PtCu2Au [Cmmm]
functional: r²SCAN
average volume of platinum atoms by Bader partitioning: 17.7 Å3
average volume of copper atoms by Bader partitioning: 10.4 Å3
average volume of gold atoms by Bader partitioning: 17.1 Å3